Calculated properties

- CuAgSrGe₂ (I4̄m2): DFT-PBEsol D(E) averaged from about 0.2 eV below to about 0.2 eV above EF 0.312 states/eV per atom, Hill shear modulus 39.06 GPa, Young's modulus (Voigt–Reuss–Hill average) 100.3 GPa, single-crystal elastic constant C11 137.5 GPa, single-crystal elastic constant C12 28.77 GPa, single-crystal elastic constant C13 57.96 GPa
- Au₂V₄CN (P3̄m1): DFT-PBEsol D(E) averaged from about 0.2 eV below to about 0.2 eV above EF 0.601 states/eV per atom, Hill shear modulus 99.16 GPa, Young's modulus (Voigt–Reuss–Hill average) 258.6 GPa, single-crystal elastic constant C11 368.8 GPa, single-crystal elastic constant C12 140.3 GPa, single-crystal elastic constant C13 148.5 GPa
- YLa₂Sc (P4/mmm): hybrid DFT (HSE06) D(E) averaged from about 0.2 eV below to about 0.2 eV above EF 0.891 states/eV per atom, Fermi velocity averaged over the Fermi surface 4.334 10⁵ m/s
- Ir₄Fe (R3̄m): DFT (LDA) D(E) averaged from about 0.2 eV below to about 0.2 eV above EF 1.103 states/eV per atom, spin polarisation of the electronic states near the Fermi level 5.68 %, largest local spin magnetic moment μ_spin 1.864 μ_B